{"compound": "sodium cadmium hafnium oxide (Na₃Cd₂HfO₆)", "space_group": "C2/m, monoclinic", "method": "HSE06", "sizes of the largest moments within atomic spheres (O) [μB]": 0.18}
{"compound": "strontium lanthanum titanium oxide (Sr₃LaTi₄O₁₂)", "space_group": "Amm2, orthorhombic", "method": "HSE06", "sizes of the largest moments within atomic spheres (Ti) [μB]": 0.18}
{"compound": "barium gold bismuth iodide (Ba₄AuBiI₂)", "space_group": "P2/m, monoclinic", "method": "HSE06", "sizes of the largest moments within atomic spheres (Au) [μB]": 0.14, "sizes of the largest moments within atomic spheres (Ba) [μB]": 0.11}
{"compound": "Ca₂Fe₃SbP₆O₂₄", "space_group": "R3, rhombohedral", "method": "HSE06", "sizes of the largest moments within atomic spheres (Fe) [μB]": 4.10}